SrZrO₃ (001) (space group No. 62), 11.7-Å-thick slab by GGA-PBE -> surface formation energy 1.05 J m-2
RbLuS2 (space group R-3m), neutral Rb interstitial, 28-atom cell, from the pure elements by r²SCAN -> formation energy E_f 3.31 eV
AlGaTeSe, freestanding sheet by LDA (remark: doubtful) -> ionization potential (IP) 5.20 eV
FeTi₂S₂Se₂ (space group No. 12) by MACE-MPA-0 (machine-learned potential) (remark: without LO-TO splitting) -> top zone-centre optical mode 298 cm-1
FePS3 (space group C2/m), sheet, 2 layers by rev-vdW-DF2 -> energy of cleavage 0.33 J m-2
MnS2 (space group Pa-3) by HSE -> largest single-site spin moment (m_max) 1.128 μ_B; vs experiment: MnS2 (pyrite, Pa-3): ordered moment 5 μB (for Mn)
CaZn₂As₂ (10-11) (space group No. 164), 6.4-Å-thick slab by HSE06@PBE -> conduction band minimum below the vacuum level 3.54 eV
NbSeTe (space group No. 186), freestanding sheet, 1-layer-thick film by PBE+D3(BJ) -> electronic DOS in a window of about ±0.2 eV centered on the Fermi energy 1.035 states/eV per atom
CuZn (11-20) (space group No. 166), 6.5-Å-thick slab by LDA -> surface formation energy 1.70 J m-2
fcc Co, neutral N at an interstitial site, 27-atom supercell by GGA-PBEsol -> electronic DOS in a window of about ±0.4 eV centered on the Fermi energy 1.052 states/eV per atom, near-EF spin polarization -58.58 %, total spin magnetic moment of the cell 41.13 μ_B, largest single-site spin moment (m_max) 1.700 μ_B
Fe₃CoPdNi (010) (space group No. 38), 5.3-Å-thick slab by PET-OMat-S (machine-learned potential) -> surface formation energy 2.14 J m-2
In₄AlP₂As₃ (100) (space group No. 5), 14.0-Å-thick slab by GGA-PBEsol -> ionization potential (IP) 4.44 eV
ordered Ta₀.₆Nb₀.₄ (space group No. 12), Ta-site Pb (site 2 of 2), 1-in-15 replacement by LDA -> electronic DOS in a window of about ±0.4 eV centered on the Fermi energy 1.053 states/eV per atom
SrLi4CTe (space group R3m), (11-20) surface, 6.4 Å film by GGA-PBE (remark: doubtful: the cells may differ in a second way, such as a distortion that only some of them made, so their differences needn't come from the stated change) -> conduction band minimum below the vacuum level 2.76 eV
Mg4TeSe3 (space group P-43m), As substituting for Se, 1 in 12 by MACE-MPA-0 (machine-learned potential) -> substitution energy E_sub 1.85 eV
Zn₃CdS₃Se (space group No. 38) by MACE-MPA-0 (machine-learned potential) -> volume 22.5 Å^3/atom